Calculated properties

| compound | symmetry | system | theory | result |
|---|---|---|---|---|
| wolfram | - | (001) biaxial strain, ε_∥ = -4.5%, ε_⊥ = 0 | GFN1-xTB (tight binding) | E_strain 163.5 meV atom⁻¹; mean in-plane stress (negative in compression) -39.03 GPa |
| corundum-type Ti2O3 | R-3c | -1% biaxial strain in the (10-10) plane | DFT (PBE) | E_strain 2.242 meV atom⁻¹; mean in-plane stress (negative in compression) -3.329 GPa |
| In₇Te₁₀ | R32 | biaxially strained by +2.4% in the (112̄0) plane | PET-MAD-S 1.6 (machine-learned potential) | E_strain 4.691 meV atom⁻¹; mean in-plane stress (negative in compression) 0.792 GPa |
| CdGeN2 | P3m1 | +1% biaxial strain in the (0001) plane | PET-OMat-S (machine-learned potential) | E_strain 1.595 meV atom⁻¹; mean in-plane stress (negative in compression) 1.745 GPa |
| zincblende aluminum monophosphide | F4̄3m | under uniaxial strain of -1.5% in the [001] direction | MACE-MPA-0+D3(BJ) (machine-learned potential) | E_strain 0.970 meV atom⁻¹; uniaxial tensile stress (negative in compression) -1.010 GPa |
| dipotassium sodium aluminum hexafluoride | Fm3̄m | biaxially strained by +1% in the (111) plane | r2SCAN meta-GGA | E_strain 0.837 meV atom⁻¹; mean in-plane stress (negative in compression) 1.005 GPa |
| NiFeB₂ | Pmc2₁ | biaxially strained by +0.75% in the (001) plane | DFT (PBEsol) | E_strain 1.292 meV atom⁻¹; mean in-plane stress (negative in compression) 3.783 GPa |
| Ru₃NbO₈ | R3̄ | under uniaxial strain of -1.2% in the [11̄00] direction | MACE-MPA-0 (machine-learned potential) | E_strain 0.915 meV atom⁻¹; uniaxial tensile stress (negative in compression) -2.380 GPa |
| GaInO₃ | R32 | biaxially strained by +3% in the (101̄0) plane | DFT (PBEsol) | E_strain 16.40 meV atom⁻¹; mean in-plane stress (negative in compression) 7.832 GPa |
| NiPdGeSi | Pmn2₁ | biaxially strained by +1.5% in the (001) plane | PET-OMAD-S (machine-learned potential) | E_strain 3.982 meV atom⁻¹; mean in-plane stress (negative in compression) 2.906 GPa |
| GaAlInSc₂N₅ | Cm | biaxially strained by +1.5% in the (001) plane | SevenNet-0 (machine-learned potential) | E_strain 5.109 meV atom⁻¹; mean in-plane stress (negative in compression) 4.804 GPa |
| 3R-MoSSe | R3m | -2% biaxial strain in the (0001) plane | optB88-vdW | E_strain 11.82 meV atom⁻¹; mean in-plane stress (negative in compression) -4.901 GPa |